Simulation summary

RPBE//rev-vdW-DF2 predicts that NHNH/Mo(110) (remark: the same calculation in rev-vdW-DF2 missed its lab check) has an adsorption energy E_ads (negative = bound) of -2.76 eV and an E_form using NH₃ gas and H₂ gas as references of 0.49 eV.
rev-vdW-DF2 predicts that atomic F adsorbed on bare Co(0001) (coverage 1.19 per nm²) (remark: the same calculation in r2SCAN+rVV10 missed its lab check) has an adsorption energy (negative if bound) of -4.40 eV and a ΔE_ads relative to ½ F₂(g) of -3.21 eV.
ωB97M-V//r²SCAN+rVV10 predicts that amorphous SiO₂ bearing 4.1 OH per nm², with adsorbed CHF₃ (molecular adsorption, coverage 0.69 nm⁻²) (remark: the same calculation in r2SCAN+rVV10 missed its lab check; one small patch, and a learned potential made the glass; the surface is metastable, as it has a lower form) has an adsorption energy (negative if bound) of -0.41 eV.
RPA@PBEsol//r²SCAN+rVV10 gives SiCl4 adsorbed on fluorinated anatase TiO2(101), with 5.2 terminal F and 5.2 bridging F per nm² (coverage 0.86 per nm², intact) (remark: not checked against measurements) an adsorption energy (negative if bound) of -0.29 eV.
rev-vdW-DF2 predicts that Ru(acac)3 on Ru(0001) with 5.0 preadsorbed O atoms per nm² (1.59 nm² cell, acac: acetylacetonate) (remark: this method missed its lab check on clean surfaces) has an adsorption energy E_ads (negative = bound) of -2.61 eV and a change in adsorption energy relative to the clean surface (positive = weaker binding) of 0.54 eV.
r²SCAN+rVV10 gives AlCl on hydroxylated α-Al₂O₃(0001) with 15.3 bridging OH per nm² (molecular adsorption, coverage 0.73 nm⁻²) (remark: not checked against measurements; partly dissociated, with a bond stretched by over 18%) an adsorption energy (negative if bound) of -1.23 eV.
rev-vdW-DF2 gives B₂H₆ on a distorted clean cubic TaN(100) surface (molecular adsorption, coverage 0.65 nm⁻²) (remark: the same calculation in r2SCAN+rVV10 missed its lab check; the thin slab distorts; the surface is metastable, as it has a lower form; at best metastable, as a reacted form is lower in r2SCAN+rVV10) an adsorption energy (negative if bound) of -0.58 eV.
rev-vdW-DF2//r²SCAN+rVV10 predicts that HfCp(NMe2)3 adsorbed on bare amorphous InGaZnO4 (coverage 0.86 per nm², intact) (remark: not checked against measurements; one small patch, and a learned potential made the glass) has an adsorption energy (negative if bound) of -2.95 eV.
rev-vdW-DF2//r²SCAN+rVV10 predicts that amorphous HfO₂ bearing 6.7 OH per nm², with adsorbed Si₂H₆ (molecular adsorption, coverage 0.84 nm⁻²) (remark: not checked against measurements; one small patch, and a learned potential made the glass) has an adsorption energy (negative if bound) of -0.50 eV.
r²SCAN+rVV10//rev-vdW-DF2 predicts that surface-bound SiBrCl₃ on silicon-terminated Mo₃Si(110) (remark: the same calculation in rev-vdW-DF2 missed its lab check; an adsorbed state has a lower form, perhaps behind a barrier) has an adsorption energy E_ads (negative = bound) of -0.55 eV and a formation energy referenced to gas-phase HCl, SiH₄, HBr and H₂ of -3.81 eV.
RPBE-D3//r²SCAN+rVV10 gives octafluorocyclobutane adsorbed on Si(100)-(2×1), with one F on each dimer atom (molecular adsorption, coverage 0.85 nm⁻²) (remark: not checked against measurements) an adsorption energy (negative if bound) of -0.10 eV.
rev-vdW-DF2//r²SCAN+rVV10 gives hexafluorobutadiene adsorbed on amorphous Si3N4 with 4.3 NH2 and 4.3 NH per nm² (molecular adsorption, coverage 0.86 nm⁻²) (remark: not checked against measurements; one small patch, and a learned potential made the glass; the surface is metastable, as it has a lower form; at best metastable, as a reacted form is lower in r2SCAN+rVV10) an adsorption energy (negative if bound) of -0.44 eV.
RPBE//rev-vdW-DF2 predicts that atomic iodine adsorbed on Si-terminated CoSi₂(111) (remark: the same calculation in rev-vdW-DF2 missed its lab check) has an adsorption energy E_ads (negative = bound) of -1.97 eV and an E_form using HI gas and H₂ gas as references of -0.93 eV.
r²SCAN+rVV10//rev-vdW-DF2 predicts that the HN(CH₃)₂ adsorbate on the Al/Ir-terminated IrAl(110) facet (remark: the same calculation in rev-vdW-DF2 missed its lab check) has an adsorption energy E_ads (negative = bound) of -1.29 eV and a formation energy w.r.t. CH₄(g) + NH₃(g) + H₂(g) of 0.82 eV.
ωB97M-V//r²SCAN+rVV10 gives GaEt3 adsorbed on hydroxylated monoclinic ZrO2(-111), with 4.5 bridging OH per nm² (coverage 0.75 per nm², intact) (remark: not checked against measurements; a bond of the surface opens) an adsorption energy (negative if bound) of -1.64 eV.
RPBE//rev-vdW-DF2 gives NH-precovered Ir(111) (5.8 NH per nm²) with adsorbed NH₃ (simulation cell of 1.03 nm² in the surface plane) (remark: the same calculation in rev-vdW-DF2 missed its lab check on clean surfaces) an adsorption energy E_ads (negative = bound) of -0.04 eV and a change in adsorption energy relative to the clean surface (positive = weaker binding) of 0.70 eV.
rev-vdW-DF2//r²SCAN+rVV10 predicts that ZrCp(NMe2)3 adsorbed on fluorinated wurtzite ZnO(10-10), with 11.9 F per nm² (coverage 0.50 per nm², intact) (remark: not checked against measurements; the surface is metastable, as it has a lower form; a bond of the surface opens) has an adsorption energy (negative if bound) of -2.30 eV.
r²SCAN+rVV10//rev-vdW-DF2 gives N2 adsorbed on Si-terminated hexagonal MoSi2(10-11) (remark: the same calculation in rev-vdW-DF2 missed its lab check; the surface itself rearranges) an adsorption energy E_ads (negative = bound) of -0.19 eV and an E_form using NH₃ gas and H₂ gas as references of 1.80 eV.